crystal, symmetry, system, functional, result, observed
tetragonal calcium vanadium oxide (Ca2VO4), #122, NSP calculation, DFT-r2SCAN, 589 nm reflectivity 9.849 %; index of refraction at 589 nm 1.912; extinction coefficient κ (λ = 589 nm) 0.060; index of refraction at 193 nm 2.070; extinction coefficient κ (λ = 193 nm) 0.825, -
trigonal zinc oxide (ZnO), #156, +3.6% biaxial (0001) strain at constant perpendicular cell length, r2SCAN+D3(BJ), hole conductivity effective mass (directional harmonic mean) 0.516 m0, "unstrained ZnO (wurtzite, P63mc): hole mass = 0.59 m_e (single value)"